With GGA-PBE, we obtain for Pb$_3$Ge$_2$Sn [P3m1] a DOS near E$_F$ (about ±0.2 eV) of 0.200 states/eV per atom. Calculations on ordered Hf$_{0.5}$Zr$_{0.5}$N [P$\bar{6}$m2] with optB86b-vdW yield a formation energy of -1.95 eV per atom.